Computed values

compound & symmetry & functional & result \\
\hline
rhombohedral iron sulfide Fe2S3 & R-3c, no. 167 & DFT (r2SCAN) & largest altermagnetic band splitting 0.44 eV; altermagnetic (AM) stabilisation energy ΔE = min(E_non-AM) − min(E_AM) 176.3 meV per magnetic atom \\
orthorhombic zirconium antimonide ZrSb & Cmcm, no. 63 & DFT (r2SCAN) & theoretical density 7.44 g/cc; cohesive energy per atom 4.93 eV/atom; electronic density of states at the Fermi level N(E_F) 0.63 per eV per atom \\
orthorhombic barium indium telluride BaIn2Te4 & Cccm, no. 66 & r²SCAN+rVV10 & volume per atom 37.8 Å3/atom \\
MoO2F2 & Fmm2 & hybrid DFT (HSE06) & computed lowest direct bandgap 5.54 eV \\
monoclinic tantalum carbide Ta3C2 & C2/m, no. 12 & DFT-PBE & E_f -0.64 eV/atom \\
hexagonal intermetallic HfNi3Be2 & P6/mmm, no. 191 & DFT (r2SCAN) & magnetic moment 0.00 μB/atom \\
orthorhombic thallium lanthanum selenide TlLaSe2 & Amm2, no. 38 & HSEsol & E_f -1.52 eV/atom \\
orthorhombic intermetallic LiYAl2 & Cmcm, no. 63 & DFT-PBE & magnetic moment 0.00 μB/atom \\
tetragonal intermetallic YRe4Al8 & I4/mmm, no. 139 & DFT (r2SCAN) & computed energy band gap 0.00 eV \\
monoclinic MgMoO3(SeO3) & P21, no. 4 & r²SCAN+rVV10 & theoretical density 4.43 g/cc; energy above the convex hull of competing phases 46 meV per atom; cohesive energy per atom 4.98 eV/atom \\
orthorhombic lithium magnesium nitride LiMgN & Pnma, no. 62 & AFQMC on cohesion (against r²SCAN+rVV10) & cohesive energy correction ΔE_coh from AFQMC -0.07 eV/atom \\
InTaI6 & R-3 & DFT (r2SCAN) & theoretical density 5.23 g/cc; energy above the convex hull of competing phases 78 meV per atom; cohesive energy per atom 2.76 eV/atom \\
Rb2MnCl6 & Fm-3m & hybrid DFT (HSE06) & computed lowest direct bandgap 2.16 eV \\
monoclinic KCrP2Se7 & C2, no. 5 & DFT (r2SCAN) & magnetic moment 0.00 μB/atom \\
monoclinic lithium copper oxide LiCuO2 & C2/m, no. 12 & hybrid DFT (HSE06) & magnetic moment 0.00 μB/atom \\
orthorhombic Cr2MoO5(OH) & Pmn21, no. 31 & r²SCAN+U & current spin polarization P (maximized over direction) 0.0 %; largest altermagnetic band splitting 0.00 eV; avg. altermagnetic splitting ΔE_avg 0.000 eV; altermagnetic (AM) stabilisation energy ΔE = min(E_non-AM) − min(E_AM) -19.3 meV per magnetic atom \\
Ba2BN2Br & R-3m & DFT (r2SCAN) & E_f -1.60 eV/atom \\
cubic ruthenium chromium antimonide Ru2CrSb & Fm-3m, no. 225 & DFT (r2SCAN) & volume per atom 14.9 Å3/atom \\
orthorhombic intermetallic Hf4CuZn2 & Cmmm, no. 65 & DFT (r2SCAN) & volume per atom 17.9 Å3/atom \\
tetragonal silver mercury bromide Ag2HgBr4 & I-4, no. 82 & hybrid DFT (HSE06) & computed energy band gap 2.34 eV \\
cubic BaFeO3 & Pm-3m & DFT-PBE & E_f -1.91 eV/atom \\
Cs5Zr2I2F11 & I4/mmm & hybrid DFT (HSE06) & computed lowest direct bandgap 4.63 eV \\
orthorhombic lithium lead lutetium oxide LiPbLuO4 & Imma, no. 74 & DFT (r2SCAN) & theoretical density 7.60 g/cc; cohesive energy per atom 5.05 eV/atom \\
orthorhombic NiTcO2(OH)2 & Fdd2, no. 43 & DFT (r2SCAN) & computed lowest direct bandgap 1.71 eV \\
monoclinic cesium hafnium fluoride CsHfF5 & C2/m, no. 12 & DFT (r2SCAN) & B_0 25 GPa \\
La2Cd9Bi8 & Pm & DFT (r2SCAN) & magnetic moment 0.00 μB/atom \\
rhombohedral silver manganese chloride AgMnCl3 & R-3, no. 148 & r²SCAN+U+rVV10 & computed energy band gap 3.47 eV \\
orthorhombic TeF4 & P212121, no. 19 & hybrid DFT (HSE06) & computed lowest direct bandgap 5.79 eV \\
tetragonal potassium silver vanadium sulfide KAg2VS4 & I-42m, no. 121 & hybrid DFT (HSE06) & computed energy band gap 0.63 eV \\
trigonal lithium scandium telluride LiScTe2 & P-3m1, no. 164 & hybrid DFT (HSE06) & computed lowest direct bandgap 2.09 eV \\
orthorhombic thallium niobium oxide Tl2Nb2O7 & Imma, no. 74 & hybrid DFT (HSE06) & computed energy band gap 0.74 eV \\
G-phase Zr6Co16Ge7 & - & DFT (r2SCAN) & volume per atom 13.4 Å3/atom \\